Simulation summary

- LaCu₂ on top of 4H-SiC(0001): DFT-r2SCAN areal energy density of the interface 1.29 J m-2
- TiAl₂ on top of Si(100): DFT-r2SCAN areal energy density of the interface 0.93 J m-2
- TaB on top of InAlP₂(001): DFT-r2SCAN areal energy density of the interface 1.60 J m-2
- GdB₆ on top of 6H-SiC(0001): DFT-r2SCAN areal energy density of the interface 2.19 J m-2
- Ni₃B on top of ZnTe(110): DFT-r2SCAN areal energy density of the interface 1.41 J m-2
- Pb on Ge(111): DFT-r2SCAN areal energy density of the interface 0.45 J m-2
- Ag on top of β-Ga₂O₃(-201): DFT-r2SCAN areal energy density of the interface 1.39 J m-2
- Er3Si5 on ZnSe(110): DFT-r2SCAN areal energy density of the interface -0.37 J m-2
- VRh3 on GaAs(110): DFT-r2SCAN areal energy density of the interface 0.51 J m-2
- V₃Rh on top of AlGaN₂(10-10): DFT-r2SCAN areal energy density of the interface 2.02 J m-2
- Hf₅Si₃ on top of Si(110), with interfacial P: DFT-r2SCAN areal energy density of the interface 0.73 J m-2
- Ho on AlGaAs2(001): DFT-r2SCAN areal energy density of the interface -2.85 J m-2
- Ni2In3 on CdSe(0001): DFT-r2SCAN areal energy density of the interface 0.47 J m-2
- WRh3 on Si(111): DFT-r2SCAN areal energy density of the interface -1.19 J m-2
- LaIr₅ on top of BAs(001): DFT-r2SCAN areal energy density of the interface -0.29 J m-2
- Cd on Ge(110): DFT-r2SCAN areal energy density of the interface 0.64 J m-2